{"compound": "SrPdAuAg", "space_group": "No. 119", "system": "on the lattice of CaPdAuAg", "method": "DFT-PBEsol", "in-plane ρ0 × λ (⊥ c) [10⁻¹⁶ Ω m²]": 17.43, "ρλ figure of merit for c-axis transport [10⁻¹⁶ Ω m²]": 16.45}